Simulation summary

| formula | symmetry | case | method | remark | result |
|---|---|---|---|---|---|
| orthorhombic dinickel silicide | #62 | (001)-oriented surface, outer planes as cut: Ni/Ni/Si/Ni at depths of 0.0/0.7/1.3/1.7 Å, axes: 5.0 × 3.7 × 7.0 Å | r2SCAN+rVV10//rev-vdW-DF2 | not checked against measurements | E_surf (at mid-range chemical potentials) 2.9 J m-2 |
| O vacancy at the 180° domain wall on (100) in polar orthorhombic (Pca2₁) HfO2 | - | with the tetragonal pattern reversed and the polar layers in register, charge 0, defect at (0.25, 0.25, 0.25) of the non-polar parent's cell, 4-fold O site, one defect per 51 Å² of wall, wall moving with oxygen crossing the cation plane | PBEsol on r2SCAN+rVV10 geometries | not checked against measurements | activation energy of the single wall step that crosses the defect, taken in the easier direction 0.068 eV; activation energy for the domain wall to step through the defect (harder direction) 0.232 eV; overall DW propagation barrier across the defect site (easier direction) 0.232 eV; overall energy barrier for the domain wall to pass the defect, harder direction 0.232 eV; DW migration barrier, defect-free, same wall area 0.103 eV |
| gas-phase reaction MoO2F2 + H2 → MoO2HF + HF | - | - | r2SCAN-D4//PBE0-D3(BJ) | not checked against measurements | heat of reaction at 298 K (ΔH, negative if exothermic) 136.3 kJ mol⁻¹ |
| one Ga atom on a free-standing 1H-WS2 sheet missing one complete WS_6 trigonal prism | - | where it lands | r2SCAN+rVV10 | this method missed its lab check | perpendicular distance from the mid-plane of the sheet 0.01 Å |
| neutral Se atom interacting with a neutral Rb atom in vacuum | - | lowest electronic state found | scalar-relativistic r2SCAN | - | highest occupied molecular orbital energy at a separation of 0.3 Å -4.02 eV; highest occupied molecular orbital energy at a separation of 0.35 Å -3.68 eV; highest occupied molecular orbital energy at a separation of 0.4 Å -2.90 eV; highest occupied molecular orbital energy at a separation of 0.45 Å -3.37 eV; highest occupied molecular orbital energy at a separation of 0.5 Å -4.14 eV; highest occupied molecular orbital energy at a separation of 0.6 Å -3.40 eV |
| bixbyite indium oxide | #206 | F(O), charge +1, C1 symmetry | RPBE at r2SCAN's lattice | - | mean F–In distance (defect F to 2 In neighbours) 2.263 Å |
| neutral Ne atom interacting with a neutral Br atom in vacuum | - | lowest electronic state found, head-on collision, by centre-of-mass energy | scalar-relativistic CCSD(T) | not checked against measurements | turning-point distance for a collision energy of 1 eV 2.094 Å; turning-point distance for a collision energy of 3 eV 1.797 Å; turning-point distance for a collision energy of 10 eV 1.456 Å; turning-point distance for a collision energy of 30 eV 1.149 Å; turning-point distance for a collision energy of 100 eV 0.879 Å; turning-point distance for a collision energy of 300 eV 0.667 Å |
| gaseous AlMe(SiH3) | - | name: methyl(silyl)aluminium | ωB97M-V//ωB97X-D3(BJ) | - | rms radius of the anion orbital holding the extra electron after geometry relaxation 2.3 Å |
| 2H-tungsten disulfide | #194 | Se(S) | DD-RSH-CAM | - | minimum Se–W interatomic distance in charge state 0 2.51 Å; selenium displacement from the lattice site in the 0 charge state 0.16 Å |
| gaseous GaMe3(C2H4) | - | name: (ethylene)trimethylgallium | binary-encounter-Bethe (BEB) theory on Hartree-Fock orbitals with an ωB97M-V threshold | not checked against measurements | electron-impact ionisation rate coefficient for Maxwellian electrons at kT = 2 eV 5e-16 m³/s; electron-impact ionisation rate coefficient for Maxwellian electrons at kT = 3 eV 3.8e-15 m³/s; electron-impact ionisation rate coefficient for Maxwellian electrons at kT = 5 eV 2.4e-14 m³/s; electron-impact ionisation rate coefficient for Maxwellian electrons at kT = 10 eV 1.2e-13 m³/s |
| V_O defect in amorphous In-Ga-Zn oxide, In/Ga/Zn = 1/1/4 | - | - | HISS | a learned potential made the glass; not checked against measurements | std. dev. over samples of the long-range hopping barrier from the deepest site, charge +2 0.15 eV |
| the gas-phase dissociation TaF2Cl3 → TaF2Cl2 + Cl | - | - | PBE0-D3(BJ)//ωB97X-D3(BJ) | not checked against measurements | bond dissociation energy at 0 K 3.99 eV |
| the aqueous reaction HF + Y(OH)2(OYCl2(H2O))(H2O) → YFCl2(H2O) + Y(OH)3(H2O) | - | undissociated molecules at 1 mol/L in pure water, no explicit solvent | DLPNO-CCSD(T)/CBS//B3LYP-D4 plus ωB97M-V/SMD solvation | checked against only a few measurements; the continuum hydrates HF too weakly | free energy of reaction ΔGr (T = 25 °C) -22.3 kJ mol⁻¹ |
| neutral Fe atom interacting with a neutral W atom in vacuum | - | lowest electronic state found, relative to the separate atoms | scalar-relativistic CCSD(T) | not checked against measurements; lacks spin-orbit coupling, which matters here | interaction potential at an internuclear distance of 1 Å 123.6 eV; interaction potential at an internuclear distance of 1.2 Å 40.38 eV; interaction potential at an internuclear distance of 1.3 Å 21.90 eV; interaction potential at an internuclear distance of 1.4 Å 11.19 eV; interaction potential at an internuclear distance of 1.8 Å -0.678 eV; interaction potential at an internuclear distance of 2 Å -1.298 eV |
| silicon | #227 | ordered substitutional alloy with Sn occupying 1/16 of the Si sites, neutral Si15Sn cell of symmetry F-43m, in shear on (111) along [11-2], other stresses relaxed | r2SCAN meta-GGA | - | true stress in shear at 21% strain 7.26 GPa; true stress in shear at 24.5% strain 7.70 GPa; true stress in shear at 28% strain 8.03 GPa; true stress in shear at 31.5% strain 8.22 GPa; true stress in shear at 35% strain 8.22 GPa; true stress in shear at 38.5% strain 8.23 GPa |
| shorted parallel-plate capacitor made of (0001)-oriented WZ AlN and (111)-oriented, nitrogen-terminated HfN electrodes | - | 8 cation planes thick, rock-salt HfN strained to fit the film, abrupt single-domain model | TASK on r2SCAN+rVV10 geometries | the same calculation in HSE06 missed its lab check | n-type SBH (polarization away from the interface) 1.62 eV; Φn (P pointing toward the interface) 3.39 eV; hole SBH at the interface on the tail side of the polarization vector 4.43 eV; Schottky barrier for holes ΦBp (P toward the contact) 2.66 eV |
| reaction CoO(OH)(g) → Co(OH)(g) + O(g) | - | - | B2GP-PLYP-D3(BJ)//ωB97X-D3(BJ) | not checked against measurements | bond dissociation energy at 0 K 4.78 eV |
| gas-phase dissociative electron attachment e⁻ + ZnH(NEtMe) → Zn(NEtMe) + H⁻ | - | - | ωB97M-V//ωB97X-D3(BJ) | not checked against measurements | thermodynamic threshold energy at 0 K 2.77 eV |
| quartz (silica) | #154 | As(Si)–N(O) complex, charge -1, spin 1/2, about C1 symmetry, nucleus: O with 1 Si at 1.60 Å and 1 As at 1.95 Å, 1.95 Å from the atom with the most spin | HSE06 hybrid DFT | this charge is never the stable one | principal component of A(¹⁷O) with the smallest absolute value -69.0 MHz; oxygen-17 hyperfine interaction tensor eigenvalue with the middle absolute value -69.3 MHz; ¹⁷O A-tensor eigenvalue of largest magnitude -188 MHz; A_iso^core(¹⁷O) 32.0 MHz |
| IrAl(110) slab with one Ta atom substituted at the Al site 4.4 Å below its Al/Ir-terminated surface | - | - | BEEF-vdW on rescaled rev-vdW-DF2 geometries | the same calculation in rev-vdW-DF2 missed its lab check on pure metals | ΔE_sub (Ta from Ta(s), Al to Al(s)) 1.33 eV |
| amorphous In-Ga oxide (In:Ga = 1:1) | - | random O atom, defect-free | LAK with a full core hole on r2SCAN geometries | such values missed their lab check; a learned potential made the glass | average oxygen K-edge X-ray absorption threshold of 32 sites, taken where the cross section reaches 0.25 Mb with 1 eV broadening and calibration against the measured peak of ZnO 532.01 eV; O K-edge XAS leading-edge position at a cross section of 0.25 Mb, minimum over 32 absorbing sites, with 1 eV broadening and energies calibrated to the measured ZnO peak 530.95 eV; highest O K-edge XAS onset energy among 32 sites (at a cross section of 0.25 Mb, broadened by 1 eV, aligned to the experimental ZnO peak) 532.84 eV; standard deviation (1σ) of the O K-edge absorption onset over 32 sites 0.49 eV; site-averaged oxygen K-edge X-ray absorption onset for the 7 atoms bound to 2 indium and 1 gallium (taken at 0.25 Mb after 1 eV broadening and calibration to the experimental peak of ZnO) 531.72 eV; site-averaged oxygen K-edge X-ray absorption onset for the 6 atoms bound to 2 indium and 2 gallium (taken at 0.25 Mb after 1 eV broadening and calibration to the experimental peak of ZnO) 532.34 eV |
| a-SiC:H (42 at.% H, Si40C44H60) | - | reaction Si-Si + NH3 → Si-NH2 + H-Si of one molecule with one Si-Si bond, at one 2.39 Å bond picked for a low product, with the attacked Si bonded to 1 H, 2 C and 1 Si, and the leaving Si to 2 C and 2 Si at angles of 95°, 115° and 130° to the bond | PBE0-D3(BJ) on r2SCAN+rVV10 geometries | the glass is a bond-switching model | theoretical HOMO–LUMO gap at Γ of the initial molecule-free cell 4.35 eV; theoretical cell bandgap at the Γ point with the molecule adjacent, prior to reaction 4.38 eV; theoretical HOMO–LUMO gap of the transition-state cell at Γ 4.31 eV; theoretical Γ-point band gap of the product supercell 4.36 eV |
| a-In–Ga–Zn–O with cation ratio In:Ga:Zn = 1:3:6 | - | Ga atom (bonded to 5 O; 3.13 Å from the defect) at interstitial H (charge +1; as a hydroxyl; nearest metals Zn at 2.5 Å, Zn at 2.5 Å, Zn at 2.5 Å, In at 2.6 Å and Zn at 3.1 Å) | HSE06 on r2SCAN geometries | such values missed their lab check; a learned potential made the glass | gallium-71 quadrupolar coupling C_Q -20.7 MHz |
| neutral Al atom interacting with a neutral Mn atom in vacuum | - | lowest electronic state found, head-on collision, by centre-of-mass energy | scalar-relativistic Hartree-Fock | not checked against measurements | turning-point distance for a collision energy of 3000 eV 0.2869 Å |
| clean Ru(0001) | - | inhibitor layer of acetic acid (bound by AcOH → C2H3O2* + ½ H2), 1.57 nm² cell | r2SCAN+rVV10 | this method missed its lab check on layers' densities and losses | differential reaction energy per molecule between coverages of 0 and 0.6 nm⁻² -1.55 eV; differential reaction energy per molecule between coverages of 0.6 and 1.3 nm⁻² -1.66 eV; differential reaction energy per molecule between coverages of 1.3 and 2.5 nm⁻² -1.73 eV; differential reaction energy per molecule between coverages of 2.5 and 3.2 nm⁻² -1.67 eV; differential reaction energy per molecule between coverages of 3.2 and 4.4 nm⁻² -1.78 eV; differential reaction energy per molecule between coverages of 4.4 and 5.1 nm⁻² -1.75 eV |
| H at an interstitial site in amorphous Ga-Zn oxide (Ga:Zn = 5:1 at. ratio) | - | mean over sites | HSE06 + transition-state theory with r2SCAN prefactors | a learned potential made the glass; not checked against measurements | log10 of the hop rate (s⁻¹) for the lowest-barrier H jump between metal atoms, charge state -1, 100 °C 2.3; log10 of the hop rate (s⁻¹) for the lowest-barrier H jump between metal atoms, charge state -1, 250 °C 5.4; log10 of the hop rate (s⁻¹) for the lowest-barrier H jump between metal atoms, charge state -1, 400 °C 7.1 |
| cubic platinum dialuminide | #225 | Cl(i) | LAK + defect scattering theory | not checked against measurements; a host atom left its site as it relaxed | dilute-limit defect resistivity per at.% 13.7 μΩ cm per at.% |
| c-boron phosphide | - | F(i) | G0W0 from r2SCAN + r2SCAN relaxation energies | a lower state may be missing; not converged with the cell's size; not checked against measurements | E(+1/0) - E_VBM 1.28 eV |
| GaN, layered hexagonal, buckling suppressed by constraint, cation-site dopants Zn (8.33%) and Si (8.33%) | - | stress-free, one quasi-random Ga40Zn4Si4N48 cell | HSE06 on r2SCAN+rVV10 geometries | not checked against measurements | energy above the wurtzite phase 462.9 meV per formula unit |
| clean Au(111) | - | ordered monolayer of the thiol C12H26S (R-SH → RS* + ½ H2, R = dodecyl), 5.49 molecules per nm², 2 per cell | BEEF-vdW on rev-vdW-DF2 geometries | not checked against measurements; without the herringbone reconstruction | substrate work function before coating 5.37 eV |
| Ti-substituted InGaZnO4 (R3m, 25% of the In sublattice, 3.1×10²¹ cm⁻³) | - | crystal with Ga and Zn in separate layers, periodic array of neutral dopants, at the undoped r2SCAN lattice, no spin-orbit coupling | LAK on r2SCAN geometries | not checked against measurements; dopant states pin the Fermi level, so the carrier count is an estimate | mean energy of the lowest majority-spin Ti d level in the conduction band (above the valence band edge) 2.74 eV; bottom of the lowest majority-spin Ti d level in the conduction band (above the valence band edge) 2.47 eV; top of the lowest majority-spin Ti d level in the conduction band (above the valence band edge) 2.91 eV; filling fraction of the lowest majority-spin Ti d level resonant with the conduction band 85 %; share on Ti of the lowest majority-spin Ti d level in the conduction band 84 % |
| gas-phase dissociative ionization e⁻ + Hf(NMe2)2(OH) → Hf(NMe2)(OH)⁺ + NMe2 + 2 e⁻ | - | - | ωB97M-V//ωB97X-D3(BJ) | not checked against measurements | thermodynamic threshold energy at 0 K 9.80 eV |